First-principles data

cubic TiNi2Cu in No. 225, on the lattice of TiNi2Au by PBEsol -> average nearest-neighbour interatomic distance 2.571 Å, avg. NN distance at the Cu site (8 neighbors) 2.571 Å
tetragonal In2GaP3 in No. 119, on the lattice of In2GaAs3 by PBE -> average nearest-neighbour interatomic distance 2.597 Å, avg. NN distance at the P site (4 neighbors) 2.619 Å